Computed values

formula	symmetry	method	remark	ΔE relative to C2/m [meV/atom]
ilmenite-type LiNbO3	R-3	PBE	doubtful: it includes the strain energy of another functional's geometry	-31.93
TaBiBa2O6	#148	PBEsol	doubtful: it includes the strain energy of another functional's geometry	0.84
ZnMgO2	#166	r2SCAN+D4	-	2.52
AlScN2	#141	RPBE	doubtful: it includes the strain energy of another functional's geometry	-12.15
Bi (elemental bismuth)	#194	LAK	doubtful: it includes the strain energy of another functional's geometry	216.8
tetrataenite (FeNi)	-	PBEsol	doubtful: it includes the strain energy of another functional's geometry	-38.56
BiS2 (bismuth disulfide)	#194	PET-OMat-S (machine-learned potential)	doubtful: it includes the strain energy of another functional's geometry	367.5
CoGe (cobalt monogermanide)	#194	r2SCAN	doubtful: it includes the strain energy of another functional's geometry	56.72